Calculated properties

DFT-PBEsol gives LaAuAl3 (space group I4mm, #107) a resistivity times mean free path, ρλ (along c) of 22.95 10⁻¹⁶ Ω m².
DFT-PBEsol gives Nb2Ge (space group P4/nmm, #129) a resistivity times mean free path, ρλ (along c) of 16.64 10⁻¹⁶ Ω m².
DFT (r2SCAN) gives Mg2HfPt3 (space group P4/mmm) a resistivity times mean free path, ρλ (along c) of 37.40 10⁻¹⁶ Ω m².
DFT (r2SCAN) gives Ti4IrAu (space group P4/mmm, #123) a resistivity times mean free path, ρλ (along c) of 32.15 10⁻¹⁶ Ω m².
DFT (r2SCAN) gives AuPd (space group I41/amd, #141) (using the PtPd cell parameters) a resistivity times mean free path, ρλ (along c) of 15.31 10⁻¹⁶ Ω m².
DFT (r2SCAN) predicts that SrCuGa (space group P4/nmm, #129) has a resistivity times mean free path, ρλ (along c) of 44.76 10⁻¹⁶ Ω m².
DFT-PBEsol predicts that RuAg (space group P3m1, #156) (using the RuIr cell parameters) has a resistivity times mean free path, ρλ (along c) of 14.67 10⁻¹⁶ Ω m².
DFT (r2SCAN) predicts that Sc3MgIn2 (space group P4/mmm, #123) has a resistivity times mean free path, ρλ (along c) of 36.06 10⁻¹⁶ Ω m².
DFT (r2SCAN) gives TiZn3 (space group P4/mmm, #123) a resistivity times mean free path, ρλ (along c) of 11.75 10⁻¹⁶ Ω m².
DFT-PBEsol predicts that Ni3S2 (space group R32) has a resistivity times mean free path, ρλ (along c) of 17.79 10⁻¹⁶ Ω m².
DFT (r2SCAN) predicts that Y2IrAgC (space group P4/mmm, #123) has a resistivity times mean free path, ρλ (along c) of 17.82 10⁻¹⁶ Ω m².
DFT-PBEsol predicts that TiPd4 (space group I4/m, #87) (using the TiCu4 cell parameters) has a resistivity times mean free path, ρλ (along c) of 11.13 10⁻¹⁶ Ω m².
AM05 predicts that Sn3C (space group R-3m, #166) has a resistivity times mean free path, ρλ (along c) of 11.11 10⁻¹⁶ Ω m².
DFT (r2SCAN) predicts that CaTiPd2 (space group P4/mmm, #123) has a resistivity times mean free path, ρλ (along c) of 18.56 10⁻¹⁶ Ω m².
DFT (r2SCAN) gives CuNiSn (space group P4/nmm, #129) a resistivity times mean free path, ρλ (along c) of 7.599 10⁻¹⁶ Ω m².
DFT (r2SCAN) gives CaScPt2Zn (space group I-4m2) a resistivity times mean free path, ρλ (along c) of 14.25 10⁻¹⁶ Ω m².
DFT-PBEsol gives CoPtSi4 (space group P4/mmm, #123) (12 GPa) a resistivity times mean free path, ρλ (along c) of 16.66 10⁻¹⁶ Ω m².
DFT-PBEsol predicts that SrNiGe (space group P4/nmm, #129) has a resistivity times mean free path, ρλ (along c) of 32.14 10⁻¹⁶ Ω m², a Poisson's ratio (Hill average) of 0.242, a longitudinal speed of sound in a polycrystal of 3.406 km/s, a transverse speed of sound in a polycrystal of 1.987 km/s and an elastic Debye temperature of 236.7 K.
DFT-PBEsol gives Y2ScAg3 (space group P4/mmm) (on the lattice of Y2ScCu3) a resistivity times mean free path, ρλ (along c) of 12.80 10⁻¹⁶ Ω m².
DFT-PBEsol gives titanium diantimonide (space group P4/nmm, #129) a resistivity times mean free path, ρλ (along c) of 62.34 10⁻¹⁶ Ω m².
DFT (r2SCAN) gives CaPtZnAl2 (space group I4mm, #107) a resistivity times mean free path, ρλ (along c) of 13.95 10⁻¹⁶ Ω m².
DFT-PBEsol gives BaAuSn3 (space group I4mm, #107) a resistivity times mean free path, ρλ (along c) of 81.74 10⁻¹⁶ Ω m².
DFT-PBEsol predicts that α-ThSi2-type lanthanum disilicide (space group I41/amd, #141) has a resistivity times mean free path, ρλ (along c) of 11.63 10⁻¹⁶ Ω m².
DFT-PBEsol gives Sc2CuGa3 (space group P3m1, #156) (using the Sc2AuGa3 cell parameters) a resistivity times mean free path, ρλ (along c) of 72.07 10⁻¹⁶ Ω m².
DFT (r2SCAN) predicts that Nb2PtNi (space group P4/mmm) has a resistivity times mean free path, ρλ (along c) of 8.060 10⁻¹⁶ Ω m².
DFT (r2SCAN) predicts that Ti2NbSi3 (space group P-6m2, #187) has a resistivity times mean free path, ρλ (along c) of 36.07 10⁻¹⁶ Ω m².
DFT (r2SCAN) gives La2RuZn3 (space group R-3m, #166) a resistivity times mean free path, ρλ (along c) of 14.06 10⁻¹⁶ Ω m².
DFT-PBEsol predicts that Zn2Sb (space group P63/mmc) (on the lattice of Au2Sb) has a resistivity times mean free path, ρλ (along c) of 6.515 10⁻¹⁶ Ω m².
DFT (r2SCAN) gives Sr2NiZnN (space group P4/mmm) a resistivity times mean free path, ρλ (along c) of 6.169 10⁻¹⁶ Ω m².
DFT-PBEsol gives AlB2-type hafnium diboride a resistivity times mean free path, ρλ (along c) of 23.20 10⁻¹⁶ Ω m².
DFT-PBEsol predicts that Re2Al (space group I4/mmm, #139) has a resistivity times mean free path, ρλ (along c) of 13.55 10⁻¹⁶ Ω m².
DFT (r2SCAN) gives Zr2VC3 (space group P-3m1, #164) (using the Ta2VC3 cell parameters) a resistivity times mean free path, ρλ (along c) of 9.992 10⁻¹⁶ Ω m².